monoclinic BeGa2O4 (P21/m), +1.2% biaxial strain in the (001) plane
functional: GFN1-xTB (tight binding)
lowest optical phonon frequency at Γ (imaginary shown as negative): 79.85 1/cm